Calculated properties

Mo(CO)₆ + clean bixbyite In₂O₃(111) system, non-dissociative adsorption, θ = 0.56 nm⁻² by rev-vdW-DF2//r2SCAN+rVV10 (remark: not checked against measurements; the gap nearly closes, so it's sensitive to the cell and method; a bond of the surface opens) -> adsorption energy (negative if bound) -0.66 eV
Ru(EtCp)2 adsorbed on Al-terminated RuAl(100) precovered with 4.3 C2H5 per nm², 1.61 nm² cell by optB88-vdW//rev-vdW-DF2 (remark: the same calculation in rev-vdW-DF2 missed its lab check on clean surfaces) -> adsorption energy (negative if bound) -0.88 eV, change in adsorption energy from the clean surface (positive if weaker) 0.00 eV
Ti(OMe)4 adsorbed on amorphous SiO2 with 4.1 OH per nm², coverage 0.69 per nm², intact by RPBE-D3//r2SCAN+rVV10 (remark: the same calculation in r2SCAN+rVV10 missed its lab check; one small patch, and a learned potential made the glass; counts from the monomer, though the vapour can be largely dimers; the surface is metastable, as it has a lower form) -> adsorption energy (negative if bound) -1.09 eV
W(CO)₆ adsorbed on the Ru(0001)(2×2)-O surface with O in hcp hollows at 1/4 ML, non-dissociative adsorption, θ = 0.99 nm⁻² by vdW-DF2 (remark: not checked against measurements; at best metastable, as a reacted form is lower in r2SCAN+rVV10) -> adsorption energy (negative if bound) -0.03 eV